Ba₂Ca₂As₂O in I4/mmm, #139
functional: r²SCAN+rVV10 shifted to the HSE06 gap
calculated optical absorption onset relative to E_g: 0.02 eV
threshold energy for direct absorption of 10 per micrometer: 2.73 eV
coefficient of direct absorption for 589 nm light: 5.3 per μm
photovoltaic efficiency limit of a 0.5 μm film from direct optical transitions: 31.3 %

manganese titanium telluride (MnTi₂Te₆) in P3̄m1, #164
functional: r²SCAN+rVV10
average net Bader charge per Mn atom: 0.85 e
average net Bader charge per Ti atom: 1.48 e
average net Bader charge per Te atom: -0.64 e

Sr₂Ni₄GeP₃ in P4̄m2, #115
functional: r²SCAN
bare Drude plasma energy: 4.41 eV
lowest principal unscreened plasma frequency: 3.23 eV
lowest plasmon energy ħω_pl: 16.44 eV
−Re(ε)/Im(ε) at a wavelength of 633 nm: 0.41
absorptance averaged over the solar spectrum in the opaque limit: 43 %
luminous transmittance of a 10 nm thick film: 46 %

La-Co-Cu compound La₂CoCu in P4/mmm, #123
functional: r²SCAN
DOS at E_F: 0.79 per eV per atom